## wurtzite BeO, 180° domain wall, (21-30) wall plane, an IDB* with a kink every 2½ cells, whose step moves those kinks, at +4% biaxial strain across the polar axis
r2SCAN+rVV10 results
mean bond length of Be (inside a domain): 1.679 Å
mean bond length of Be (at the wall): 1.674 Å
mean bond length of Be (at the moving wall's transition state): 1.680 Å

## Be-doped rock-salt MgO (4 Be replacing Mg in 16 formula units), one quasi-random cell, (111) film at +1% biaxial strain, space group P1
r2SCAN+rVV10 results
remark: not checked against measurements; for one orientation of the dopants
mean bond length of Be: 1.593 Å
shortest bond of Be: 1.546 Å
effective coordination number of Be: 2.9
largest displacement of Be from its ideal site: 1.00 Å
mean bond length of Mg: 2.089 Å
shortest bond of Mg: 1.972 Å